Simulation summary

HSE06 predicts that the H-decorated V_N near the interface between Si3N4 and the polar Al0.25Ga0.75N surfaces (1.2 Å into the amorphous Si3N4 from interface 1, the metal face, (0001), of Al0.25Ga0.75N against Si3N4) (remark: one site in one model; the passivant doesn't stay bonded at the defect; its depth differs with its charge; this method missed its lab check) has a one third of the trace of the 29Si hyperfine tensor A, atom with the most spin, charge state +3 of -183.4 MHz.
HSE06 gives the O-decorated N vacancy close to the interface of Si3N4 on Si(001) (2.1 Å into the amorphous Si3N4 from interface 1) (remark: one site in one model; this method missed its lab check) a one third of the trace of the 29Si hyperfine tensor A, atom with the most spin, charge state 0 of -776.0 MHz.
HSE06 predicts that V_O + H near the interface of a-SiO2 on a-InGaZnO4 (5.6 Å into the amorphous SiO2 from interface 2) (remark: one site in one model; this method missed its lab check) has a one third of the trace of the 29Si hyperfine tensor A, atom with the most spin, charge state 0 of -1271.0 MHz.
HSE06 predicts that a near-interface V_O–F complex for SiO2 on strain-relaxed Si0.5Ge0.5(001) (0.0 Å into the amorphous SiO2 from interface 1) (remark: one site in one model; its depth differs with its charge; this method missed its lab check) has a one third of the trace of the 29Si hyperfine tensor A, atom with the most spin, charge state 0 of -375.9 MHz.
HSE06 predicts that V_O + H near the interface of a-La2O3 on a-SiO2 (1.6 Å into the amorphous SiO2 from interface 1) (remark: one site in one model; this method missed its lab check) has a one third of the trace of the 29Si hyperfine tensor A, atom with the most spin, charge state 0 of -924.2 MHz.
HSE06 gives the SiO2/4H-SiC(1-100) interface with one nearby C atom replaced by Si (0.7 Å into the 4H-SiC from interface 1, at a site bonded to 4 Si) (remark: one site in one model; this method missed its lab check) a one third of the trace of the 29Si hyperfine tensor A, atom with the most spin, charge state +3 of -96.4 MHz.
HSE06 predicts that V_O close to the interface in SiO2/Si(001) model 3 (4.2 Å into the amorphous SiO2 from interface 1, at a site bonded to 2 Si) (remark: one site in one model; this method missed its lab check) has a one third of the trace of the 29Si hyperfine tensor A, atom with the most spin, charge state +1 of -1118.0 MHz.
HSE06 gives interstitial H in the Al2O3/Si(001) interface region (0.0 Å into the amorphous Al2O3 from interface 2, the lower (001) face of Si against Al2O3, bonded to 1 Si at charge +1, bonded to 1 Si at charge -1) (remark: one site in one model; its rebonding leaves an atom further out short of a bond; this method missed its lab check) a one third of the trace of the 29Si hyperfine tensor A, atom with the most spin, charge state 0 of -321.9 MHz.
HSE06 predicts that V_Ge near the SiO2/Si0.75Ge0.25(110) interface with Si0.75Ge0.25 coherently strained to Si (2.8 Å into the Si0.75Ge0.25 from interface 1, at a site bonded to 4 Si) (remark: one site in one model; this method missed its lab check) has a one third of the trace of the 29Si hyperfine tensor A, atom with the most spin, charge state -1 of -338.6 MHz.